DFT results

r2SCAN predicts that an O atom (bonded to 1 In and 3 Zn; 3.38 Å from the defect) at an O vacancy (charge 0; the missing O was bonded to 2 In and 1 Zn; nearest metals In at 2.0 Å, In at 2.1 Å, Zn at 2.6 Å, Zn at 2.8 Å and Zn at 3.4 Å) in amorphous ternary oxide containing indium and zinc in a mole ratio of 1 to 3 (remark: such values missed their lab check; a learned potential made the glass; it may ionize in a larger cell) has a ¹⁷O C_Q of 3.10 MHz and a η (EFG) of 0.35. LAK on r2SCAN geometries predicts that an O atom (bonded to 1 In and 2 Ga; 2.70 Å from the defect) at an O vacancy holding one H (charge +1; as H on metal; the missing O was bonded to 4 In; nearest metals In at 2.2 Å, In at 2.2 Å, In at 2.4 Å, In at 2.6 Å and In at 3.6 Å) in amorphous In-Ga oxide (In:Ga = 2:1) (remark: such values missed their lab check; a learned potential made the glass) has a ¹⁷O C_Q of 5.25 MHz. LAK on r2SCAN geometries predicts that an O atom (bonded to 2 In and 1 Zn at 1.92 to 2.04 Å) in a-In–Ga–Zn–O with cation ratio In:Ga:Zn = 2:1:3 (defect-free, quenched sample 7) (remark: such values missed their lab check; a learned potential made the glass) has a ¹⁷O C_Q of 4.90 MHz. r2SCAN with semicore states gives an O atom (bonded to 2 Ga and 1 Zn at 1.84 to 1.95 Å) in amorphous ternary oxide containing gallium and zinc in a mole ratio of 1 to 1 (defect-free, quenched sample 4) (remark: such values missed their lab check; a learned potential made the glass) a ¹⁷O C_Q of 4.63 MHz. LAK on r2SCAN geometries gives an O atom (neighbours In at 2.08 Å (which has 6 O), In at 2.09 Å (5 O), In at 2.17 Å (5 O); 2.35 Å from the defect) at interstitial H (charge -1; as H on metal; nearest metals Zn at 1.7 Å, In at 1.9 Å, In at 2.3 Å, In at 3.1 Å and In at 3.4 Å) in amorphous ternary oxide containing indium and zinc in a mole ratio of 5 to 1 (remark: such values missed their lab check; a learned potential made the glass; usually not the lowest form at this charge; the sign means little, as η is near 1) a ¹⁷O C_Q of -2.57 MHz and a η (EFG) of 0.84. HSE06 on r2SCAN geometries gives an O atom (neighbours In at 2.05 Å (which has 4 O), In at 2.28 Å (6 O), In at 2.29 Å (6 O), In at 2.56 Å (7 O); 3.61 Å from the defect) at an O vacancy holding two H (charge 0; as two H on metals; the missing O was bonded to 3 In and 1 Ga; nearest metals In at 1.9 Å, In at 2.1 Å, Ga at 2.4 Å, In at 2.5 Å and In at 3.9 Å) in amorphous ternary oxide containing indium and gallium in a mole ratio of 1 to 1 (remark: such values missed their lab check; a learned potential made the glass) a ¹⁷O C_Q of -3.87 MHz and a η (EFG) of 0.73. LAK on r2SCAN geometries predicts that an O atom (of a hydroxyl; neighbours Zn at 2.05 Å (which has 5 O), Zn at 2.05 Å (4 O); H at 0.974 Å; 0.97 Å from the defect) at interstitial H (charge -1; as a hydroxyl; nearest metals Zn at 2.5 Å, Zn at 2.7 Å, In at 2.8 Å, In at 2.8 Å and In at 3.0 Å) in amorphous ternary oxide containing indium and zinc in a mole ratio of 1 to 1 (remark: such values missed their lab check; a learned potential made the glass; it may ionize in a larger cell; metals trap two of the electrons, and in HSE06 such forms are almost never as stable as charge +1) has a ¹⁷O C_Q of -6.54 MHz and a η (EFG) of 0.23. r2SCAN predicts that an O atom (bonded to 1 In and 2 Ga; 2.82 Å from the defect) at an O vacancy holding two H (charge +2; as one H on metal and a hydroxyl; the missing O was bonded to 2 Ga; nearest metals Ga at 1.8 Å, Ga at 2.0 Å, Ga at 2.7 Å, In at 3.3 Å and In at 3.5 Å) in amorphous In-Ga oxide (In:Ga = 1:2) (remark: such values missed their lab check; a learned potential made the glass) has a ¹⁷O C_Q of 4.56 MHz and a η (EFG) of 0.62. LAK on r2SCAN geometries predicts that an O atom (bonded to 3 Ga; 2.38 Å from the defect) at interstitial H (charge +1; as a hydroxyl; nearest metals Ga at 2.3 Å, Ga at 2.4 Å, Ga at 2.4 Å, Ga at 2.5 Å and Ga at 2.9 Å) in non-crystalline Ga₂O₃ (remark: such values missed their lab check; a learned potential made the glass) has a ¹⁷O C_Q of 4.55 MHz. HSE06 on r2SCAN geometries predicts that an O atom (bonded to 1 In, 1 Ga and 2 Zn; 2.92 Å from the defect) at an O vacancy with one H 4.2 Å away (charge -1; as H on metal; the missing O was bonded to 2 In, 1 Ga and 1 Zn; the metals nearest to the vacant site are In at 1.6 Å, In at 2.0 Å, Zn at 2.2 Å, Ga at 3.3 Å and Ga at 3.4 Å) in non-crystalline InGaZnO₄ (remark: such values missed their lab check; a learned potential made the glass; metals trap two of the electrons, and in HSE06 such forms are almost never as stable as charge +1) has a ¹⁷O C_Q of 2.16 MHz. HSE06 on r2SCAN geometries gives an O atom (bonded to 1 Ga and 2 Zn; 2.83 Å from the defect) at interstitial H (charge +1; as a hydroxyl; nearest metals Zn at 2.4 Å, In at 2.5 Å, Zn at 2.7 Å, In at 2.8 Å and Ga at 2.8 Å) in a-In–Ga–Zn–O with cation ratio In:Ga:Zn = 3:1:2 (remark: such values missed their lab check; a learned potential made the glass) a ¹⁷O C_Q of 4.77 MHz. LAK on r2SCAN geometries gives an O atom (bonded to 1 In and 3 Zn; 3.16 Å from the defect) at an O vacancy (charge +2; the missing O was bonded to 4 Zn; nearest metals Zn at 2.2 Å, Zn at 2.2 Å, Zn at 2.3 Å, Zn at 2.6 Å and In at 2.9 Å) in amorphous In-Zn oxide (In:Zn = 1:5) (remark: such values missed their lab check; a learned potential made the glass) a ¹⁷O C_Q of 2.55 MHz. LAK on r2SCAN geometries gives an O atom (bonded to 4 Zn; to 1 Ga and 3 Zn without the defect; 2.36 Å from the defect) at an O vacancy with one H 3.9 Å away (charge -1; as H on metal; the missing O was bonded to 1 Ga and 3 Zn; the metals nearest to the vacant site are Zn at 1.5 Å, Zn at 1.6 Å, Zn at 1.8 Å, Zn at 2.0 Å and Zn at 3.3 Å) in amorphous ternary oxide containing gallium and zinc in a mole ratio of 1 to 2 (remark: such values missed their lab check; a learned potential made the glass; metals trap two of the electrons, and in HSE06 such forms are almost never as stable as charge +1) a ¹⁷O C_Q of -1.57 MHz. r2SCAN gives an O atom (bonded to 3 In and 1 Zn; 3.02 Å from the defect) at interstitial H (charge -1; as a hydroxyl; nearest metals Zn at 2.6 Å, In at 2.6 Å, Ga at 2.6 Å, Zn at 2.6 Å and Ga at 2.7 Å) in a-In–Ga–Zn–O with cation ratio In:Ga:Zn = 5:1:3 (remark: such values missed their lab check; a learned potential made the glass; it may ionize in a larger cell; metals trap two of the electrons, and in HSE06 such forms are almost never as stable as charge +1; includes a lasting rearrangement of the glass) a ¹⁷O C_Q of 2.09 MHz and a η (EFG) of 0.52. LAK on r2SCAN geometries predicts that an O atom (bonded to 1 In, 1 Ga and 1 Zn; 2.50 Å from the defect) at an O vacancy with one H 3.5 Å away (charge -1; as H on metal; the missing O was bonded to 1 In, 1 Ga and 1 Zn; the metals nearest to the vacant site are Zn at 1.7 Å, In at 1.9 Å, In at 2.4 Å, Zn at 3.3 Å and In at 3.4 Å) in a-In–Ga–Zn–O with cation ratio In:Ga:Zn = 2:1:2 (remark: such values missed their lab check; a learned potential made the glass; it may ionize in a larger cell; metals trap two of the electrons, and in HSE06 such forms are almost never as stable as charge +1) has a ¹⁷O C_Q of 4.04 MHz. HSE06 on r2SCAN geometries predicts that an O atom (bonded to 3 Ga; 2.34 Å from the defect) at interstitial H (charge +1; as a hydroxyl; nearest metals Zn at 2.4 Å, Zn at 2.5 Å, Ga at 2.6 Å, Zn at 2.7 Å and Ga at 3.0 Å) in amorphous Ga-Zn oxide (Ga:Zn = 2:1) (remark: such values missed their lab check; a learned potential made the glass; includes a lasting rearrangement of the glass) has a ¹⁷O C_Q of 6.49 MHz. LAK on r2SCAN geometries predicts that an O atom (bonded to 3 Ga; 2.77 Å from the defect) at interstitial H (charge +1; as a hydroxyl; nearest metals Ga at 2.3 Å, Ga at 2.5 Å, Ga at 2.5 Å, Ga at 2.7 Å and Ga at 3.2 Å) in amorphous ternary oxide containing indium and gallium in a mole ratio of 1 to 5 (remark: such values missed their lab check; a learned potential made the glass) has a ¹⁷O C_Q of 4.85 MHz. LAK on r2SCAN geometries predicts that an O atom (bonded to 3 Ga and 1 Zn; to 3 Ga without the defect; 3.24 Å from the defect) at interstitial H (charge -1; as a hydroxyl; nearest metals Zn at 2.5 Å, Ga at 2.5 Å, Ga at 2.6 Å, Ga at 2.6 Å and Ga at 2.8 Å) in amorphous ternary oxide containing gallium and zinc in a mole ratio of 5 to 1 (remark: such values missed their lab check; a learned potential made the glass; metals trap two of the electrons) has a ¹⁷O C_Q of 3.56 MHz. r2SCAN predicts that an O atom (bonded to 2 In and 1 Ga; 2.77 Å from the defect) at an O vacancy holding one H (charge +1; as H on metal; the missing O was bonded to 2 In, 1 Ga and 1 Zn; nearest metals Ga at 2.1 Å, In at 2.2 Å, Zn at 2.3 Å, In at 2.9 Å and Ga at 3.5 Å) in a-In–Ga–Zn–O with cation ratio In:Ga:Zn = 2:3:1 (remark: such values missed their lab check; a learned potential made the glass) has a ¹⁷O C_Q of 5.34 MHz and a η (EFG) of 0.71. HSE06 on r2SCAN geometries gives an O atom (bonded to 1 Ga and 3 Zn; 2.39 Å from the defect) at an O vacancy with one H 2.1 Å away (charge -1; as H on metal; the missing O was bonded to 1 Ga and 3 Zn; the metals nearest to the vacant site are Ga at 1.5 Å, Zn at 1.7 Å, Zn at 1.8 Å, Zn at 2.0 Å and Zn at 3.3 Å) in a-In–Ga–Zn–O with cation ratio In:Ga:Zn = 1:1:2 (remark: such values missed their lab check; a learned potential made the glass; it may ionize in a larger cell; metals trap two of the electrons, and in HSE06 such forms are almost never as stable as charge +1) a ¹⁷O C_Q of -2.78 MHz. r2SCAN with semicore states predicts that an O atom (bonded to 3 In and 1 Ga at 1.87 to 2.54 Å) in a-In–Ga–Zn–O with cation ratio In:Ga:Zn = 4:1:1 (defect-free, quenched sample 7) (remark: such values missed their lab check; a learned potential made the glass) has a ¹⁷O C_Q of -2.69 MHz. LAK on r2SCAN geometries predicts that an O atom (bonded to 3 In; to 3 In and 1 Ga without the defect; 2.04 Å from the defect) at an O vacancy (charge +2; the missing O was bonded to 2 In and 2 Zn; nearest metals Zn at 2.2 Å, In at 2.3 Å, In at 2.5 Å, Zn at 2.5 Å and In at 3.4 Å) in a-In–Ga–Zn–O with cation ratio In:Ga:Zn = 10:1:1 (remark: such values missed their lab check; a learned potential made the glass) has a ¹⁷O C_Q of 5.18 MHz. HSE06 on r2SCAN geometries gives an O atom (bonded to 2 Ga and 1 Zn; 3.34 Å from the defect) at interstitial H (charge -1; as H on metal; nearest metals In at 1.7 Å, Ga at 2.5 Å, Ga at 3.1 Å, Ga at 3.1 Å and In at 3.2 Å) in a-In–Ga–Zn–O with cation ratio In:Ga:Zn = 1:2:1 (remark: such values missed their lab check; a learned potential made the glass; usually not the lowest form at this charge) a ¹⁷O C_Q of 5.92 MHz. r2SCAN predicts that an O atom (bonded to 3 Ga; 3.91 Å from the defect) at interstitial H (charge +1; as a hydroxyl; nearest metals Zn at 2.4 Å, Ga at 2.5 Å, Ga at 2.5 Å, In at 2.7 Å and In at 2.8 Å) in amorphous In-Ga-Zn oxide (In:Ga:Zn = 1:4:1) (remark: such values missed their lab check; a learned potential made the glass; the sign means little, as η is near 1) has a ¹⁷O C_Q of 2.93 MHz and a η (EFG) of 0.90. r2SCAN gives an O atom (neighbours Ga at 1.83 Å (which has 4 O), Zn at 1.94 Å (4 O), In at 2.11 Å (5 O); 3.02 Å from the defect) at an O vacancy (charge +2; the missing O was bonded to 1 In, 2 Ga and 1 Zn; nearest metals Ga at 2.1 Å, Ga at 2.3 Å, In at 2.7 Å, Ga at 3.0 Å and Zn at 3.0 Å) in amorphous In-Ga-Zn oxide (In:Ga:Zn = 2:1:1) (remark: such values missed their lab check; a learned potential made the glass; includes a lasting rearrangement of the glass; the sign means little, as η is near 1) a ¹⁷O C_Q of 3.99 MHz and a η (EFG) of 0.93. LAK on r2SCAN geometries predicts that an O atom (bonded to 1 In and 2 Ga at 1.87 to 2.16 Å) in a-In–Ga–Zn–O with cation ratio In:Ga:Zn = 3:2:1 (defect-free, quenched sample 3) (remark: such values missed their lab check; a learned potential made the glass) has a ¹⁷O C_Q of 5.05 MHz. LAK on r2SCAN geometries predicts that an O atom (bonded to 4 Zn; 2.92 Å from the defect) (the higher in coupling of 2 such) at an O vacancy holding one H (charge +1; as H on metal; the missing O was bonded to 5 Zn; nearest metals Zn at 1.9 Å, Zn at 2.3 Å, Zn at 2.3 Å, Zn at 2.4 Å and Zn at 2.7 Å) in amorphous ternary oxide containing gallium and zinc in a mole ratio of 1 to 5 (remark: such values missed their lab check; a learned potential made the glass) has a ¹⁷O C_Q of -2.88 MHz. r2SCAN gives an O atom (bonded to 1 In, 1 Ga and 1 Zn; 3.27 Å from the defect) at an O vacancy holding one H (charge -1; as H on metal; the missing O was bonded to 1 In, 1 Ga and 2 Zn; nearest metals Ga at 1.7 Å, Zn at 1.9 Å, Zn at 1.9 Å, In at 2.6 Å and Ga at 3.2 Å) in a-In–Ga–Zn–O with cation ratio In:Ga:Zn = 4:2:3 (remark: such values missed their lab check; a learned potential made the glass; metals trap two of the electrons, and in HSE06 such forms are almost never as stable as charge +1) a ¹⁷O C_Q of 4.41 MHz and a η (EFG) of 0.51. HSE06 on r2SCAN geometries gives an O atom (bonded to 2 In and 1 Ga; to 2 In and 2 Ga without the defect; 3.22 Å from the defect) at an O vacancy (charge +2; the missing O was bonded to 3 In; nearest metals In at 2.2 Å, In at 2.3 Å, In at 2.4 Å, Ga at 3.6 Å and Ga at 3.8 Å) in amorphous ternary oxide containing indium and gallium in a mole ratio of 3 to 1 (remark: such values missed their lab check; a learned potential made the glass; includes a lasting rearrangement of the glass) a ¹⁷O C_Q of 4.94 MHz. HSE06 on r2SCAN geometries gives an O atom (bonded to 1 Ga and 2 Zn; 3.72 Å from the defect) at interstitial H (charge -1; as a hydroxyl; nearest metals Ga at 2.5 Å, Zn at 2.6 Å, Zn at 2.6 Å, Zn at 2.9 Å and Ga at 2.9 Å) in a-In–Ga–Zn–O with cation ratio In:Ga:Zn = 1:1:4 (remark: such values missed their lab check; a learned potential made the glass; it may ionize in a larger cell; metals trap two of the electrons, and in HSE06 such forms are almost never as stable as charge +1) a ¹⁷O C_Q of 4.38 MHz.